Computed values

H/Ge(111) at a coverage of one H on every top-layer Ge atom, etch step (*Ge)Ge(OH)3 + H2O(g) → *GeH + Ge(OH)4(g) (H2O breaking the last Ge-Ge back bond), 1.25 nm² supercell by r²SCAN+rVV10 → newly formed Ge–H bond distance in the product state 1.54 Å
Si0.5Ge0.5(100)-(2×1), with one H on each dimer atom, etch step H(g) → H (on its neighbour Ge), with the surface's Ge-Ge parted (the first reaction of H• near the Si-Ge back bond of (*Ge)(*Si)SiH2; once the site has reacted with 1 H2), near the site: one Ge atom starts bonded to Si at 2.39, Ge at 2.43, Ge at 2.44, Ge at 2.45 Å, 1.22 nm² cell by r²SCAN+rVV10 (remark: one random arrangement of the alloy) → d(Ge–H) of the new bond in the product 1.56 Å